{"compound": "amorphous TiO2 film surface with an areal OH density of 4.1/nm²", "system": "HfCl4 adsorbed on a full inhibitor layer of ethanol (bound by EtOH + OH* → C2H5O* + H2O; 4.1 per nm²), less one molecule per cell,, lateral cell area: 1.46 nm²", "method": "ωB97M-V//r2SCAN+rVV10", "remark": "not checked against measurements; includes a rearrangement of the surface; one patch of a glass that a learned potential made", "energy change on adsorption of the intact molecule (negative if bound) [eV]": -2.21}
{"compound": "reaction Rh(acac)* + H* → Rh* + Hacac* on Rh(211)", "system": "Hacac: acetylacetone (enol), acac: acetylacetonate", "method": "RPBE//rev-vdW-DF2", "remark": "this method puts whole depositions too far uphill", "reaction energy for separately adsorbed reactants and products [eV]": 0.16}
{"compound": "amorphous InGaZnO_x (In/Ga/Zn molar ratio 2/2/1)", "system": "O atom (bonded to 2 In, 1 Ga and 1 Zn; 2.78 Å from the defect) at interstitial H (charge +1; as a hydroxyl; nearest metals Ga at 2.3 Å, Zn at 2.6 Å, Ga at 2.9 Å, In at 3.1 Å and Ga at 3.2 Å)", "method": "LAK on r2SCAN geometries", "remark": "such values missed their lab check; a learned potential made the glass; includes a lasting rearrangement of the glass", "¹⁷O QCC (C_Q) [MHz]": 3.26}
{"compound": "the reactant complex of the gas-phase protolysis Al(CH3)2Cl + HCl → Al(CH3)Cl2 + CH4", "system": "singlet", "method": "ωB97X-D3(BJ)", "ΔS with respect to the free reactants at 298 K and 1 bar [J/(mol K)]": -125.0, "Hirshfeld charge of the first reactant fragment [e]": -0.20}
{"compound": "freestanding HfO2 membrane with (101) faces and 10 cation layers, derived from the polar oIII polymorph (Pca2_1)", "system": "polar c axis, bare surfaces", "method": "r2SCAN+rVV10", "remark": "not checked against measurements; it may have no barrier to the lower form; only metastable", "ECoN in cation layer 7 (numbered from the positive face of the polarization)": 6.5, "ECoN in cation layer 8 (numbered from the positive face of the polarization)": 6.5, "ECoN in cation layer 9 (numbered from the positive face of the polarization)": 6.1, "ECoN in cation layer 10 (numbered from the positive face of the polarization)": 4.9}
{"compound": "one adsorbed Ir atom at an A-type step (square microfacet) of Ir(111) with an alternating Ir–Mn step edge", "method": "PBEsol", "remark": "the adatom is metastable, as it's lower once it enters or rearranges the surface; the added element's arrangement is assumed", "adatom energy at the step bottom relative to the terrace [eV]": -1.541}
{"compound": "F-terminated β-Ga2O3(010) (11.6 F/nm²)", "system": "reaction Ga* + 3 F* + 2 Htfac(g) → Ga vacancy + GaF(tfac)2(g) + 2 HF(g) (tfac = trifluoroacetylacetonate) at a top Ga atom (originally bonded to 3 F and 2 O), lateral cell area of 1.37 nm²", "method": "HSE06-D3(BJ)//r2SCAN+rVV10", "remark": "r2SCAN+rVV10 missed its lab check on which materials etch; the surface is metastable, as it has a lower form", "ΔE_rxn per atom removed (overall reaction) [eV]": 3.34}
{"compound": "the gas-phase reaction In(NMe2)(OiPr)2 → In(OiPr)2 + NMe2", "method": "PBE0-D3(BJ)", "d_reactant(In-N), leaving ligand [Å]": 2.001, "total Wiberg-Mayer bond index to the leaving ligand": 0.91, "relaxed force constant of the dissociating bond [N/m]": 293, "QTAIM charge of the leaving ligand in the reactant [e]": -0.50, "electronic dissociation energy to unrelaxed fragments [kJ/mol]": 223}
{"compound": "Si(111), with one H on each top Si atom", "system": "etch step (*Si)2SiCl2 → the surface without it + SiCl2(g) (SiCl2 leaving; once the site has reacted with 1 HCl), 1.15 nm² cell", "method": "r2SCAN+rVV10", "remark": "the saddle may be that of another motion", "Si-Si distance at the transition state (a bond that the reaction breaks, shorter of two) [Å]": 4.77, "Si-Si distance at the transition state (a bond that the reaction breaks, longer of two) [Å]": 5.43, "lower limit of the imaginary vibrational frequency at the transition state [cm⁻¹]": 29}
{"compound": "bond-breaking step that turns adsorbed CH2NCH2 into adsorbed CH2NCH plus hydrogen adatom on Al/Co-terminated CoAl(110)", "method": "harmonic transition-state theory on rev-vdW-DF2", "remark": "this method missed its lab check on barriers", "log10 of the rate constant of the forward reaction in s⁻¹ at 200 °C": 8.7, "log10 of the rate constant of the forward reaction in s⁻¹ at 300 °C": 9.5, "log10 of the rate constant of the forward reaction in s⁻¹ at 400 °C": 10.0, "log10 of the backward rate constant in site⁻¹ s⁻¹ at 300 °C and unit coverages": 6.3}
{"compound": "gas-phase EI fragmentation pathway InF(NH2)2 + e⁻ → In(NH2)2 + F⁺ + 2e⁻", "method": "B2GP-PLYP-D3(BJ)//ωB97X-D3(BJ)", "remark": "not checked against measurements", "thermochemical threshold Eth(0 K) [eV]": 22.22}
{"compound": "a shorted capacitor of polar (Pca21) Hf0.5Zr0.5O2 (111) between V(111) electrodes", "system": "6 cation planes thick, ordered alloy, bcc V strained to fit the film, abrupt single-domain model, polarization counted from cubic fluorite, at the interface that the polarization points toward", "method": "r2SCAN+rVV10", "remark": "not checked against measurements; an electrode reconstructed", "out-of-plane separation Δz between the film's outermost cations and the electrode's terminating plane [Å]": 2.31, "rumpling of the electrode's first atomic plane [Å]": 0.37, "σ_Bader (electrode half next to the interface) [e/nm²]": 1.49, "average Bader charge of the film's outermost O atoms [e]": -1.37, "maximum O–cation rumpling at the film's termination (positive for O outward) [Å]": 1.05}
{"compound": "perovskite SrTiO3 with 1 Ba for Sr in 4 formula units", "system": "(001) film clamped to the lattice of SrRuO3, space group Pm, pseudocubic axes a ≤ b, single domain at 0 K and fixed strain", "method": "r2SCAN+rVV10 with PBEsol's Born charges and ε∞", "remark": "this method missed its lab check; for one orientation of the dopants; seems to include a switch that may be irreversible; the cell is polar, so this may be a frozen ferroelectric's response; omits the quantum motion that keeps real SrTiO3 non-polar", "out-of-plane εr between E = −1 and +1 MV/cm": 295, "out-of-plane polarization change ΔP⊥ under a field of 1 MV/cm applied in the stiffer sense [μC/cm²]": 6.12, "stored energy density U (E = 1 MV/cm, out of plane, stiffer polarity) [J/cm³]": 2.71}
{"compound": "hexagonal ScZn2", "space_group": "No. 194", "system": "crystal structure from r2SCAN", "method": "PBEsol + Boltzmann transport with a constant relaxation time", "remark": "the same calculation in r2SCAN missed its lab check on Hall coefficients for a constant mean free path", "ordinary Hall effect (OHE) coefficient in a weak a-axis magnetic field at 295 K (negative for electrons) [×10⁻¹⁰ m³/C]": -1.03, "ordinary weak-field Hall coefficient at 295 K with the field along the c axis (negative for electron-like carriers) [×10⁻¹⁰ m³/C]": -0.645, "orientation-averaged normal Hall coefficient at 295 K (low field, negative for n-type conduction) [×10⁻¹⁰ m³/C]": -0.900}
{"compound": "Al on Ga's site with added F near the interface of amorphous SiO2 on amorphous InGaZnO4 (model 2)", "system": "2.3 Å into the amorphous InGaZnO4 from interface 1", "method": "r²SCAN", "remark": "one site in one model; includes a wider rearrangement of the stack; its depth differs with its charge; not checked against measurements", "binding energy of F relative to a free F atom (positive if bound), Fermi level at the VBM of amorphous InGaZnO4 [eV]": 2.64}
{"compound": "substitutional Sb on the Si site at the Si-terminated CoSi2(111)/Ru(0001) coincidence interface", "system": "solute coverage 1 atom per 0.86 nm², 7:13 coincidence cell, 5.2° rotation, Ru strained 2% and 2%", "method": "RPBE", "remark": "not checked against measurements; an idealized interface, with no sites tried inside the Ru", "lowest segregation energy, referenced to a substitutional site in bulk CoSi2 (negative values favour segregation) [eV]": -0.40}
{"compound": "TaC", "space_group": "Fm-3m", "system": "Ag migration by the vacancy mechanism, on C's site, paired with a vacancy of C, rich limits set by the pure elements or spontaneous vacancies, ignoring other compounds", "method": "PBEsol on r2SCAN geometries", "remark": "the same calculation in r2SCAN missed its lab check; diffusion in real samples may be far faster", "Ea for diffusion, equilibrium cv, Ta-rich [eV]": 3.16, "Ea for diffusion, equilibrium cv, C-rich [eV]": 3.59}
{"compound": "amorphous In-Ga-Zn oxide (In:Ga:Zn = 1:3:2)", "system": "Ga atom (neighbours O at 1.81, 1.88, 1.92 and 1.92 Å; H at 2.00 Å; nearest metal Ga at 2.86 Å; 1.89 Å from the defect) at an O vacancy holding one H (charge 0; as H on metal; the missing O was bonded to 3 Ga; nearest metals Ga at 1.9 Å, Ga at 1.9 Å, Ga at 2.5 Å, Ga at 3.3 Å and Ga at 3.3 Å)", "method": "LAK on r2SCAN geometries", "remark": "not checked against measurements; a learned potential made the glass; the isotropic part lacks core polarization; this form is never the stable one in HSE06", "isotropic component of the ⁶⁹Ga hyperfine coupling tensor [MHz]": 69.6, "⁶⁹Ga hyperfine tensor principal component with the smallest absolute value [MHz]": 65.5, "⁶⁹Ga hyperfine coupling Ayy (intermediate-magnitude principal value) [MHz]": 65.9, "principal ⁶⁹Ga HFCC (largest in magnitude) [MHz]": 77.4}
{"compound": "amorphous In-Zn-O with In:Zn = 1:1", "system": "In atom (bonded to 5 O; to 6 O without the defect; 2.53 Å from the defect) at an O vacancy holding one H (charge +1; as H on metal; the missing O was bonded to 4 In; nearest metals In at 2.1 Å, In at 2.1 Å, In at 2.4 Å, In at 2.5 Å and In at 3.6 Å)", "method": "HSE06 on r2SCAN geometries", "remark": "such values missed their lab check, which had only other elements; a learned potential made the glass", "¹¹⁵In NMR quadrupolar coupling parameter C_Q [MHz]": -252}
{"compound": "bare RuAl(110)", "system": "surface Ru atom (bonded to H, 6 Al and 4 Ru, and to S of the adsorbate; 0.2 Å above the adsorbate-free surface's top heavy atom) beside reacted MeSH (split into CH3S (on Ru) and H (on Ru)), coverage 1.00 per nm²", "method": "RPBE ΔSCF on r2SCAN+rVV10 geometries", "remark": "its lab check passed, but had no case like this; its calibration, in a metal, may not carry over; other products may be lower", "Ru 3d5/2 XPS peak position on a Fermi-referenced binding-energy scale calibrated with one measured line [eV]": 279.13}
{"compound": "single gas-phase pair of neutral Cr and Zn atoms", "system": "vs. Ecm, classical scattering on the repulsive part of V(r), lowest state found", "method": "scalar-relativistic PBE0", "remark": "not checked against measurements", "transport cross section at 100 eV [Å²]": 3.51, "transport cross section at 300 eV [Å²]": 2.07, "transport cross section at 1000 eV [Å²]": 1.07, "transport cross section at 3000 eV [Å²]": 0.562}
{"compound": "Cl at the (3 -4 0)/(2 -11 10) Σ75 asymmetric GB (52.2°) of fcc Cu", "system": "lowest configuration found in the search, areal density 2.09 solute atoms/nm²", "method": "RPBE", "remark": "not checked against measurements; the solute changed the boundary's structure", "per-solute average segregation energy vs. the ground-state site in bulk Cu, negative if bound [eV]": -1.45}
{"compound": "an isolated pair of neutral V and Rb atoms", "system": "lowest electronic state found, relative to the separate atoms", "method": "scalar-relativistic PBE0", "remark": "not checked against measurements", "potential energy of interaction with the atoms 0.6 Å apart [eV]": 832.2, "potential energy of interaction with the atoms 0.7 Å apart [eV]": 507.3, "potential energy of interaction with the atoms 0.8 Å apart [eV]": 314.8, "potential energy of interaction with the atoms 0.9 Å apart [eV]": 197.1, "potential energy of interaction with the atoms 1 Å apart [eV]": 127.1, "potential energy of interaction with the atoms 1.1 Å apart [eV]": 83.39}
{"compound": "Si0.5Ge0.5(100)-(2×1), with one H on each dimer atom", "system": "reaction Ru(tmm)(CO)3 → Ru(tmm)(CO)2* + CO (Ru(tmm)(CO)3 = tricarbonyl(trimethylenemethane)ruthenium), 1.22 nm² cell, gas at 10 Pa", "method": "transition-state theory on ωB97M-V//r2SCAN+rVV10", "remark": "r2SCAN+rVV10 missed its lab check on sticking probabilities; one random arrangement of the alloy; with estimated vibrations", "log10 of the site-normalised net rate (s⁻¹) at 150 °C, parallel reactions not considered": -17.0, "log10 of the site-normalised net rate (s⁻¹) at 250 °C, parallel reactions not considered": -13.9, "log10 of the site-normalised net rate (s⁻¹) at 350 °C, parallel reactions not considered": -11.8, "log10 of the site-normalised net rate (s⁻¹) at 450 °C, parallel reactions not considered": -10.2}
{"compound": "single gas-phase pair of neutral Cu and Sb atoms", "system": "vs. Ecm, classical scattering on the repulsive part of V(r), lowest state found", "method": "scalar-relativistic ωB97M-V", "remark": "not checked against measurements", "transport cross section at 100 eV [Å²]": 4.37, "transport cross section at 300 eV [Å²]": 2.82, "transport cross section at 1000 eV [Å²]": 1.54, "transport cross section at 3000 eV [Å²]": 0.817}
{"compound": "gas-phase dissociation AsH2(tBu) → AsH2 + tBu", "method": "r2SCAN-D4//ωB97X-D3(BJ)", "remark": "not checked against measurements", "bond dissociation energy (BDE) at 0 K [eV]": 2.12}
{"compound": "cubic Sc3PbC", "space_group": "No. 221", "system": "crystal structure from r2SCAN", "method": "r2SCAN + SOC + Boltzmann transport with a constant mean free path", "remark": "the same calculation in r2SCAN missed its lab check", "ordinary Hall effect (OHE) coefficient at 295 K (weak field, negative for electrons) [×10⁻¹⁰ m³/C]": -4.30}
{"compound": "ligand detachment step on Al3Ta(110) with Al termination (Ta(CH3C(CH2)CH3)Cl4* → TaCl4* + CH3C(CH2)CH3*)", "method": "harmonic transition-state theory on RPBE//rev-vdW-DF2", "log10 of the rate constant of the forward reaction in s⁻¹ at 200 °C": 7.1, "log10 of the rate constant of the forward reaction in s⁻¹ at 300 °C": 8.0, "log10 of the rate constant of the forward reaction in s⁻¹ at 400 °C": 8.7}
{"compound": "non-polar orthorhombic (Pbcn) HfO2 with Ce on 6.25% of the cation sites", "system": "stress-free, one quasi-random Hf30Ce2O64 cell", "method": "r2SCAN+rVV10", "remark": "not checked against measurements", "calculated band gap Eg (counting any defect levels) [eV]": 2.52}
{"compound": "hydroxylated α-quartz SiO2(0001) (9.7 geminal silanols/nm²)", "system": "etch step (*O)SiCl3 + HCl(g) + H2O(g) → *OH + H2O(g) + SiCl4(g) (HCl breaking the last Si-O back bond, with H2O as the proton's relay; once the site has reacted with 1 HCl), periodic slab with a lateral area of 1.44 nm²", "method": "rev-vdW-DF2//r2SCAN+rVV10", "remark": "not checked against measurements", "reaction energy ΔEr (free reactants → free products) [eV]": -0.08, "adsorbed product complex energy with respect to the isolated reactants [eV]": -0.73, "energy to remove the two co-adsorbed product molecules to the gas phase [eV]": 0.65}
{"compound": "ligand exchange reaction [Ru(H2O)6]³⁺ + NO2⁻ → [Ru(NO2)(H2O)5]²⁺ + H2O in water", "system": "ligand, in any protonation state: nitrite", "method": "r2SCAN-D4/SMD//B3LYP-D4 with 12 explicit outer waters", "remark": "the same calculation in ωB97M-V/SMD missed its lab check; the method's mean absolute error on like measurements is 1.9 log units", "log10 of the complex formation constant at 25 °C": 14.7}
{"compound": "gas-phase dissociative ionization e⁻ + Si(vinyl)F3 → Si(vinyl)F2 + F⁺ + 2 e⁻", "method": "B2GP-PLYP-D3(BJ)//ωB97X-D3(BJ)", "remark": "not checked against measurements", "thermochemical threshold Eth(0 K) [eV]": 24.33}